Simulation summary

Calculations on ScPtAuCu [#47] (+2.25% biaxial strain in the (001) plane, other dimensions held) with LAK yield a density of states within about 0.2 eV of the Fermi energy of 0.626 states/eV per atom and an average v_F of 4.314 10⁵ m/s.